Rb2LiBi (space group Cmcm) was studied in MACE-MPA-0 (machine-learned potential), where its lowest zone-centre optic mode frequency (negative when imaginary) equals 36.06 cm-1.
Within r2SCAN+D3(BJ), CS₁₄ (space group No. 166) (at 4.5 gigapascals) is found to have a lowest zone-centre optic mode frequency (negative when imaginary) of 37.22 cm-1.